formula  symmetry  theory  remark  magnetic moment [μB per atom]
RuSmGe  P4/nmm  r2SCAN  4f moments left out  0.00